First-principles data

BeCd2Se2Te [#156] by GLLB-SC → electron effective mass 0.13 m_e
ordered Ge0.5Si2.5N4 [#6], -1% uniaxial deformation along [010] by GFN1-xTB (tight binding) → electron effective mass 0.89 m_e
zincblende aluminium antimonide, (001)-plane biaxial strain: -1.5% by r2SCAN+rVV10 → electron effective mass 0.30 m_e [measured: unstrained AlSb (F-43m): electron mass = 0.39 m_e (300 K)]
AlBNAs [R3m] by RPBE+D3 → electron effective mass 0.35 m_e
MgGeNP [#156], +1% uniaxial deformation along [11-20] by LAK → electron effective mass 0.33 m_e
tetragonal cuprous mercuric iodide, -2.4% uniaxial deformation along [110] by GFN1-xTB (tight binding) → electron effective mass 0.21 m_e
TiSi3C4 [#156] by GFN1-xTB (tight binding) → electron effective mass 1.37 m_e
potassium fluoride [#225], +1% uniaxial deformation along [001] by PBE+D3(BJ) → electron effective mass 0.55 m_e
La2ScAlO6 [R-3], -1.6% biaxial strain in the (0001) plane by BLYP (remark: doubtful) → electron effective mass 2.05 m_e
W3MoSe4Te4 [#25], -3% uniaxial deformation along [001] by rev-vdW-DF2 → electron effective mass 0.56 m_e
TiSi2O6 [#5], +2% uniaxial deformation along [010] by DFT (r2SCAN) (remark: doubtful) → electron effective mass 5.52 m_e
HfTi2GeO8 [#44] by DFT-PBE → electron effective mass 0.89 m_e
ordered AlP0.375As0.625 [#8], ordering with Cm symmetry, 46% of pairs unlike by WC (remark: doubtful) → electron effective mass 0.32 m_e
Lu2CH2 [I-4m2] by DFT-PBEsol → electron effective mass 1.62 m_e
ScAlIn2O6 [R3] by DFT (r2SCAN) → electron effective mass 0.34 m_e
K3As5O9 [#157] by DFT (LDA) → electron effective mass 0.66 m_e
InBAlN3 [#156] by DFT-PBEsol → electron effective mass 0.21 m_e
BaSrZr2O6 [#25], (001)-plane biaxial strain: -0.75% by DFT (r2SCAN) → electron effective mass 0.54 m_e
InGa5N6 [#8], +1% uniaxial deformation along [001] by DFT (LDA) → electron effective mass 0.15 m_e
AgCu7O4 [#10], under biaxial strain of +1.5% in the (010) plane, other dimensions fixed by DFT-PBEsol (remark: doubtful: the k-points may have missed a band edge, or a crossing of bands) → electron effective mass 1.05 m_e
Ga2AlP2Sb [#156] by mBJ → electron effective mass 0.14 m_e
K3ScCl6 [#225] by DFT (r2SCAN) (remark: doubtful) → electron effective mass 2.55 m_e
Mg2BiCl [#160] by PBE+D3(BJ) (remark: doubtful: the gap is so narrow that the bands may be inverted) → electron effective mass 0.03 m_e
GaGeTaO6 [#102], under an applied pressure of 7.5 GPa by DFT-PBE → electron effective mass 0.67 m_e
W2MoS6, sheet, +2.4% uniaxial strain along a shortest lattice vector by GFN1-xTB (tight binding) → electron effective mass 0.45 m_e
Al4TeSeS2 [P3m1] by PBE+D3(BJ) → electron effective mass 0.47 m_e
Lu2F3Cl3 [#187] by BLYP → electron effective mass 1.01 m_e
Cd4TeSeS2 [#8] by DFT-PBEsol → electron effective mass 0.07 m_e
Pb2MgSe2Te [#164], +2.4% uniaxial deformation along [0001] by DFT (r2SCAN) → electron effective mass 0.25 m_e
YGaN2 [#115], +1.5% uniaxial deformation along [001], cell otherwise fixed by DFT-PBE → electron effective mass 0.21 m_e
Zn2GeSiN4 [#7], -1.5% uniaxial deformation along [001], cell otherwise fixed by DFT (LDA) → electron effective mass 0.27 m_e
La2HfN2O2 [#187] by DFT (r2SCAN) → electron effective mass 0.96 m_e